Computed values

compound & symmetry & case & theory & remark & result \\
\hline
trigonal Ba$_2$YS$_3$ & P$\bar{3}$m1 & - & DFT-r2SCAN & - & E$_{form}$ -2.36 eV atom⁻¹ \\
monoclinic PSeCl & P2$_1$/m & - & TASK & - & average electron effective mass 0.58 m0 \\
orthorhombic Y$_2$Ir$_2$In & Immm & biaxially strained by +3% in the (100) plane & MS-PBEl & - & mean atomic volume 22.1 Å3/atom \\
monoclinic Sr$_2$IrCd & Cm & biaxially strained by +1.5% in the (001) plane & DFT-HSE06 & - & calculated band-gap energy 0.00 eV \\
rhombohedral ZrCdNAs & R$\bar{3}$m & in the ThCdNAs lattice & DFT-HSE06 & doubtful & calculated band-gap energy 0.24 eV \\
orthorhombic In$_3$GaSe$_4$ & Cmcm & - & DFT-PBEsol & - & mean atomic volume 25.8 Å3/atom \\
Rb2AsI5 & I4mm & - & DFT-PBEsol & without LO-TO splitting & ω$_{max}$(Γ) 230 cm⁻¹ \\
rhombohedral KNbO$_3$ & R3m & uniaxial [11$\bar{2}$0] strain of +4.5% & DFT-PBEsol & - & E(ε) − E(0) 11.62 meV per atom; uniaxial normal stress (compression negative) 6.881 GPa \\
orthorhombic ZnSiSO$_2$ & Pmc2$_1$ & under 4 GPa & r2SCAN+rVV10 & - & unit cell dimension a 3.303 Å; cell parameter along the b axis 5.816 Å; c 6.031 Å; crystal density 4.516 g/cc; average distance from each atom to its closest neighbor 1.884 Å; average Zn-site bond length (4 nearest neighbors) 2.188 Å \\
trigonal AlSnO$_3$ & P$\bar{3}$1m & - & DSH+SOC & - & calculated band-gap energy 4.74 eV \\
monoclinic LiHgCl$_3$ & C2/m & - & optB88-vdW & - & E$_{form}$ -1.39 eV atom⁻¹ \\
hexagonal LaCu & P6$_3$/mmc & - & DFT-PBEsol & - & E$_{form}$ -0.03 eV atom⁻¹ \\
monoclinic ScBrI$_2$ & C2/m & - & rVV10 & - & isotropic shear modulus μ (Hill approximation) 12.65 GPa; Young's modulus (Voigt–Reuss–Hill average) 31.73 GPa; ν$_H$ 0.254 \\
trigonal In$_3$Ga$_2$AlSb$_6$ & P3m1 & - & DFT-PBEsol & - & calculated band-gap energy 0.00 eV \\
orthorhombic ZrNbN$_2$ & Pmma & - & SCAN & - & E$_{form}$ -1.54 eV atom⁻¹ \\
rhombohedral NiPt & R$\bar{3}$m & biaxially strained by +2.25% in the (10$\bar{1}$0) plane & EAM (force field) & - & mean atomic volume 12.9 Å3/atom \\